monoclinic hafnium oxide, (H_i + F_i) complex, spin magnetic moments of 1 and 0 μB in charge states +1 and 0, respectively; DD-r²SCAN (remark: from an extrapolated curve; such barriers missed their lab check, and real ones can be far lower); Marcus barrier height for electron trapping at the defect with charge +1: 1.91 eV
diamond cubic silicon [Fd-3m], (H_i + Au_Si) complex, spin magnetic moments of 1 and 2 μB in charge states +1 and 0, respectively; r²SCAN (remark: the spin is unsure; the carrier changes its orbital on the way; such barriers missed their lab check, and real ones can be far lower); Marcus barrier height for electron trapping at the defect with charge +1: 1.92 eV; Marcus barrier for hole capture in charge state 0: 0.00 eV